DFT results

Compound; Case; Theory; Remark; Distance from the Sr atom to its nearest neighbour, O (charge +4) [Å]; Displacement of the Sr atom from the lattice site (charge +4) [Å]; Distance from the Sr atom to its nearest neighbour, O (charge +3) [Å]; Displacement of the Sr atom from the lattice site (charge +3) [Å]; Distance from the Sr atom to its nearest neighbour, O (charge +1) [Å]; Displacement of the Sr atom from the lattice site (charge +1) [Å]
zircon (ZrSiO4); Sr_Si center; DD-RSH-CAM; this charge state isn't settled; 2.38; 1.08; 2.30; 0.95; 2.25; 0.80